Calculated properties

formula	symmetry	functional	result	experiment
tetragonal SiS2	I-42d	r2SCAN	calculated density 2.28 g/cm³; energy relative to the most stable decomposition products 22 meV/atom; cohesive energy per atom 4.26 eV/atom	SiS2 (Ibam): density = 2020 kg/m³ (298 K), cohesive energy = 4.21 eV per atom (heats of formation)
TaB	Cmcm	r2SCAN	calculated density 14.18 g/cm³; energy relative to the most stable decomposition products -69 meV/atom; cohesive energy per atom 7.96 eV/atom; Fermi-level density of states 0.20 per eV per atom	density = 14.2 g/cm³ (orthorhombic, 298 K)
AlTaHfC	P-6m2	r2SCAN+rVV10	calculated density 10.92 g/cm³; energy relative to the most stable decomposition products 38 meV/atom; cohesive energy per atom 7.32 eV/atom; Fermi-level density of states 0.32 per eV per atom	-
ZnTi3N	Cmcm	r2SCAN	calculated density 5.48 g/cm³; energy relative to the most stable decomposition products -25 meV/atom; cohesive energy per atom 5.07 eV/atom; Fermi-level density of states 0.66 per eV per atom	-
PdNa3	Fm-3m	r2SCAN	calculated density 3.19 g/cm³; energy relative to the most stable decomposition products 85 meV/atom; cohesive energy per atom 1.82 eV/atom; Fermi-level density of states 0.35 per eV per atom	-
rock-salt lutetium monotelluride	Fm-3m	r2SCAN+rVV10	calculated density 9.35 g/cm³; energy relative to the most stable decomposition products 68 meV/atom; cohesive energy per atom 4.81 eV/atom; Fermi-level density of states 0.53 per eV per atom	-
WMo3Se8	P-6m2	r2SCAN+D4	calculated density 7.25 g/cm³; energy relative to the most stable decomposition products 1 meV/atom	-
pyrochlore yttrium hafnate	-	r2SCAN	calculated density 7.51 g/cm³; energy relative to the most stable decomposition products 34 meV/atom; cohesive energy per atom 7.55 eV/atom	-